Within r2SCAN meta-GGA, Ti13Mn5Cu6O4 (Cm, no. 8) is found to have an average volume per atom of 13 Å3/atom. Y4CoSi2 (C2/m, no. 12) was studied in r2SCAN meta-GGA, where its largest site-resolved magnetic moment equals 1.44 μ_B, its μ_0M_s equals 0.00 T, its magnitude of the spin polarisation P at the Fermi energy equals 0.00 % and its FM stabilisation energy against the most favourable competing order equals -24 meV per magnetic atom. Within r2SCAN meta-GGA, MnCo4Si3 (P4/mmm) is found to have a heat of formation of -0.5 eV/atom. Tl2SrAs2O7 (C2) was studied in r2SCAN meta-GGA, where its average volume per atom equals 17 Å3/atom.